Computed values

HSE06 gives the (110) surface of V3Mo2Ru (P4/mmm) (6.4 Å film) a DOS within ~0.2 eV of EF of 0.681 states/eV per atom. r²SCAN+D3(BJ)+SOC predicts that the SrCaAuAl(110) surface (Amm2) (10.9 Å thick) has a DOS within ~0.2 eV of EF of 0.734 states/eV per atom. HSE06 predicts that the VTa2NbC4(11-20) surface (R-3m) (4.6 Å thick) has a DOS within ~0.2 eV of EF of 0.420 states/eV per atom. SOGGA gives a (10-10)-cut slab of Rh2In2Sn (~8 Å thick, indexed on the ordered crystal's axes, outermost In replaced by Al) (remark: doubtful) a DOS within ~0.2 eV of EF of 0.504 states/eV per atom. HSE06 gives HfIrCuAl (F-43m) a DOS within ~0.2 eV of EF of 0.503 states/eV per atom and a mean magnitude of the group velocity on the Fermi surface of 4.990 10⁵ m/s. r2SCAN predicts that the RhAl8(100) surface (I4/mmm) (4.2 Å thick) (remark: doubtful) has a DOS within ~0.2 eV of EF of 0.495 states/eV per atom. LDA predicts that In2Ga2BAs5 (R3m) has a DOS within ~0.2 eV of EF of 0.039 states/eV per atom. PBEsol gives a (110)-cut slab of TaOsSb (~13 Å thick, indexed on the ordered crystal's axes, outermost Sb replaced by Bi) a DOS within ~0.2 eV of EF of 0.290 states/eV per atom.